First-principles data

Crystal	System	Method	Remark	Reaction energy of the ligand's uptake [eV]
NiCl2 surface with (10-14) orientation	reaction Ni(OCH3)* + Cl* + CH3OH(g) → Ni(OCH3)2* + HCl(g) at a top Ni atom (originally bonded to 5 Cl), cell area 1.44 nm²	rev-vdW-DF2//r²SCAN+rVV10	not checked against measurements; its electronic state is in doubt	0.51
fluorinated α-Al2O3(0001), with 15.3 F per nm²	reaction AlI* + F* + SiI4(g) → AlI2* + SiFI3(g) at a top Al atom (originally bonded to 3 O and 3 F), 1.37 nm² cell	HSE06-D3(BJ)//r²SCAN+rVV10	not checked against measurements	1.40